r²SCAN+rVV10 gives ordered GeTe₀.₂₅S₀.₇₅ (P-1, no. 2) a density ρ of 4.59 g/cc, a decomposition energy ΔEd (compound minus competing phases) of 62 meV/atom and a cohesive energy of the solid of 3.68 eV per atom.
vdW-DF-cx predicts that LaPd₃H₆ (R3, no. 146) has a density ρ of 7.90 g/cc, a decomposition energy ΔEd (compound minus competing phases) of 44 meV/atom and a DOS at the Fermi level of 0.15 per eV per atom.